MoS$_{2}$Te$_{2}$W [P$\bar{6}$m2, No. 187], applied [11$\bar{2}$0]–[0001] shear of +0.75%; MACE-MPA-0+D3(BJ) (machine-learned potential); lowest zone-centre optic mode frequency (negative when imaginary) 16.07 cm^-1
MgSe$_{2}$Zn [Pmc2$_{1}$, No. 26]; PBE; lowest zone-centre optic mode frequency (negative when imaginary) 49.15 cm^-1
CGeSn$_{2}$ [P3m1, No. 156]; MACE-MPA-0 (machine-learned potential); lowest zone-centre optic mode frequency (negative when imaginary) 34.61 cm^-1
wurtzite AlN [P63mc], +2% uniaxial strain along [0001], other dimensions held; PBE+D2; lowest zone-centre optic mode frequency (negative when imaginary) 225.0 cm^-1
CuAu-ordered GaInSb$_{2}$, (001) in-plane biaxial strain of +1%; PBE+D3(BJ); lowest zone-centre optic mode frequency (negative when imaginary) 39.26 cm^-1
Ruddlesden-Popper Ba$_{2}$O$_{4}$Sn, (001) in-plane biaxial strain of +3%; RPBE; lowest zone-centre optic mode frequency (negative when imaginary) 69.06 cm^-1
ThOs2B2 [Fddd]; PBEsol; lowest zone-centre optic mode frequency (negative when imaginary) 55.42 cm^-1
AsCl$_{3}$ [P2$_{1}$2$_{1}$2$_{1}$, No. 19]; MACE-MPA-0+D3(BJ) (machine-learned potential); lowest zone-centre optic mode frequency (negative when imaginary) 23.17 cm^-1
BN, nanosheet, +2% equibiaxial in-plane strain; GFN1-xTB (tight binding); lowest zone-centre optic mode frequency (negative when imaginary) 710.0 cm^-1
cubic O$_{3}$PbTi [Pm$\bar{3}$m, No. 221], input space group Pmmm, No. 47; PBEsol; lowest zone-centre optic mode frequency (negative when imaginary) -147.9 cm^-1; direction-averaged optical dielectric constant 8.637; vs experiment: O3PbTi (P4mm): electronic permittivity 7 (300 K)
ZB InP, (001) in-plane biaxial strain of -2%; rev-vdW-DF2; lowest zone-centre optic mode frequency (negative when imaginary) 293.7 cm^-1
BaSrTi2O6 [Amm2], +1.2% biaxial strain in the (001) plane; SevenNet-l3i5+D3(BJ) (machine-learned potential); lowest zone-centre optic mode frequency (negative when imaginary) -147.4 cm^-1
As$_{3}$BGa$_{2}$ [P3m1, No. 156]; PBE; lowest zone-centre optic mode frequency (negative when imaginary) 55.65 cm^-1
In5BN6 [P31m]; GFN1-xTB (tight binding); lowest zone-centre optic mode frequency (negative when imaginary) 80.75 cm^-1
LiNbO3-type LiO$_{3}$Ta, ε = +1.5% along [11$\bar{2}$0], all other strain components zero; PET-MAD-S 1.6+D3(BJ) (machine-learned potential); lowest zone-centre optic mode frequency (negative when imaginary) 142.3 cm^-1
PtSiTi [F$\bar{4}$3m, No. 216], (001) in-plane biaxial strain of -0.8%; PBE; lowest zone-centre optic mode frequency (negative when imaginary) 250.3 cm^-1; direction-averaged optical dielectric constant 18.15; directionally averaged long-wavelength refractive index 4.260
N$_{4}$Sn$_{3}$ [P31c, No. 159]; PET-OMat-S+D3(BJ) (machine-learned potential); lowest zone-centre optic mode frequency (negative when imaginary) 51.88 cm^-1
Al$_{4}$Sr [I4/mmm, No. 139], (100) in-plane biaxial strain of -0.8%; PBEsol; lowest zone-centre optic mode frequency (negative when imaginary) 57.17 cm^-1
Al$_{2}$AsSb [P3m1, No. 156]; PET-OMat-S (machine-learned potential); lowest zone-centre optic mode frequency (negative when imaginary) 59.53 cm^-1
Al4Ga4Sb5As3 [P3m1]; PET-OMat-S (machine-learned potential); lowest zone-centre optic mode frequency (negative when imaginary) 25.02 cm^-1
LaAgSe2 [P212121]; PET-OMat-S+D3(BJ) (machine-learned potential); lowest zone-centre optic mode frequency (negative when imaginary) 29.28 cm^-1
Ag$_{3}$Al$_{4}$Ti$_{7}$ [P4mm, No. 99]; MACE-MPA-0 (machine-learned potential); lowest zone-centre optic mode frequency (negative when imaginary) 44.87 cm^-1
rutile TiO2 [P42/mnm]; GFN1-xTB (tight binding); lowest zone-centre optic mode frequency (negative when imaginary) -173.8 cm^-1
Cd5HgSe5Te [P3m1]; Stillinger-Weber (force field); lowest zone-centre optic mode frequency (negative when imaginary) 28.60 cm^-1